Calculated properties

formula; method; result
a-Ti0.50Si0.50/Si interface model 21 with B_Si in plane 3 (site 1, 4 Si in the first shell); r2SCAN (VASP, relaxed, k points: 6); "E_seg relative to the bulk -0.516 eV; electron SBH shift 0.565 eV; volume increase due to the dopant -12.6 Å³"
S impurity occupying Si site 2 in atomic plane 1 of an amorphous Ti0.50(Si,Ge)0.50 contact to Si0.5Ge0.5 (sample 1, neighbouring atoms: 1 Ti, 3 Ge and 1 Si); PET-MAD (a learned potential, unrelaxed); E_seg relative to the bulk -0.794 eV
Ga-doped a-Ti0.50(Si,Ge)0.50/Si0.5Ge0.5 contact (sample 2, dopant on Ge site 3 in plane 4, with 1 Ge and 3 Si neighbors); r2SCAN (VASP, relaxed); "E_seg relative to the bulk -0.391 eV; electron SBH shift 0.565 eV; volume increase due to the dopant -4.47 Å³"
In for Si in plane 2 (site 1, with 4 Si as neighbours) at a contact of amorphous Ti0.50Si0.50 on Si, sample 15; PET-MAD (a learned potential, unrelaxed); E_seg relative to the bulk -0.0962 eV